DFT results

Formula; Symmetry; Case; Method; E_form [eV]
Sn3Ge7Si2; C2; neutral V_{Ge} (site 3 of 6), 36-site supercell, all Δμ = 0 relative to the elemental phases; PET-OMAD-S (machine-learned potential); 2.1